DFT results

crystal & case & functional & remark & ¹⁷O QCC (C_Q) [MHz] \\
\hline
amorphous InGaZnO$_4$ (a-InGaZnO$_4$) & O atom (bonded to 2 In and 1 Ga; 3.03 Å from the defect) at an O vacancy holding one H (charge -1; as H on metal; the missing O was bonded to 3 In and 1 Zn; nearest metals Zn at 1.6 Å, In at 1.9 Å, In at 2.4 Å, In at 2.4 Å and Ga at 3.5 Å) & HSE06 on r²SCAN geometries & such values missed their lab check; a learned potential made the glass; metals trap two of the electrons, and in HSE06 such forms are almost never as stable as charge +1 & 5.89 \\